Computed values

anti-CdI2-type dititanium oxide in No. 164, under uniaxial strain of +1% in the [1-100] direction
functional: r2SCAN
lowest optical-branch frequency at the BZ center (negative for an imaginary mode): 167.9 1/cm

magnesium lanthanum nitride MgLa2N2 in No. 69
functional: HSE06
cell volume per atom: 19.4 Å³ per atom

GaAlBP3 in No. 44, in the GaAlBAs3 lattice
functional: HSE06
remark: without LO-TO splitting
highest Γ-point phonon frequency: 603 1/cm

lithium yttrium lutetium phosphide Li6YLuP4 in No. 12, in the Li6YLuAs4 lattice
functional: PET-OMAD-S (machine-learned potential)
remark: without LO-TO splitting
highest Γ-point phonon frequency: 450 1/cm

cadmium hafnium nitride CdHfN2 in No. 166
functional: PET-OMat-S (machine-learned potential)
lowest optical-branch frequency at the BZ center (negative for an imaginary mode): 54.77 1/cm

atokite (Pd3Sn)
functional: vdW-DF3-opt1
remark: without LO-TO splitting
highest Γ-point phonon frequency: 212 1/cm

palladium indium antimonide PdInSb in No. 69
functional: MACE-MPA-0 (machine-learned potential)
bulk elastic modulus: 79 GPa

ordered KC2N2I0.5Br0.5 in No. 12
functional: AM05
remark: doubtful
conduction-band effective mass: 1.37 m0